Calculated properties

crystal & space group & case & theory & remark & result \\
\hline
Cd2Mg4S5Se & P3m1 & +1.5% shear strain between [11-20] and [0001] & MS0 & - & calculated band-gap energy 1.8 eV \\
Cu3 Li1 & Pm$\bar{3}$m & - & WC & doubtful & average v$_{F}$ 7.583 10⁵ m/s \\